Computed values

Q: What does PET-OMat-S+D3(BJ) (machine-learned potential) give for In substituting for Mg in Mg3ZnO4 [Pm-3m] (1 in 12)?
A: The substitutional energy is 5.11 eV.

Q: What does GGA-PBEsol give for zircon-type bismuth vanadate(110) (7.7 Å thick layer)?
A: The E_vac − E_VBM is 7.48 eV.